DFT results

PBEsol barriers and modes in the five-frequency model run on Sb impurity in Cu at 392 °C and −1.5 GPa (remark: positive pressure is hydrostatic tension) finished: log10 solute diff. coeff. (cm2/s) = -15.61
PBEsol barriers and modes in the five-frequency model run on Sb impurity in Ag at 240 °C and −0.8 GPa (remark: positive pressure is hydrostatic tension) finished: log10 solute diff. coeff. (cm2/s) = -17.99